Computed values

UNpO5 in C2/c, monoclinic by r²SCAN → U-projected spin moment magnitude from a calculation with spin-orbit coupling 0.71 μB, Np-projected spin moment magnitude from a calculation with spin-orbit coupling 1.64 μB
Ni4Rh7Ir in P-1, triclinic by r²SCAN → Ni-projected spin moment magnitude from a calculation with spin-orbit coupling 0.87 μB, Ir-projected spin moment magnitude from a calculation with spin-orbit coupling 0.24 μB, net spin moment with SOC 6.63 μB per formula unit
NaNpTiO5 in C2/c, monoclinic by r²SCAN → Np-projected spin moment magnitude from a calculation with spin-orbit coupling 1.66 μB, net spin moment with SOC 1.89 μB per formula unit
Mn2Pd8Sn in C2/m by r²SCAN → Mn-projected spin moment magnitude from a calculation with spin-orbit coupling 4.15 μB
K2Ac2PaTe6 in C2/m, monoclinic by r2SCAN+rVV10 → Pa-projected spin moment magnitude from a calculation with spin-orbit coupling 0.97 μB, net spin moment with SOC 0.94 μB per formula unit
thallium manganese trichloride in Pnma, orthorhombic by r2SCAN+U+rVV10 → Mn-projected spin moment magnitude from a calculation with spin-orbit coupling 4.44 μB
K3Bi2PuTe6 in C2/m, monoclinic by r2SCAN+rVV10 → Pu-projected spin moment magnitude from a calculation with spin-orbit coupling 4.78 μB
Co2IrPd in P4/mmm, tetragonal by r²SCAN → Co-projected spin moment magnitude from a calculation with spin-orbit coupling 2.21 μB, Ir-projected spin moment magnitude from a calculation with spin-orbit coupling 0.79 μB, Pd-projected spin moment magnitude from a calculation with spin-orbit coupling 0.37 μB, net spin moment with SOC 5.39 μB per formula unit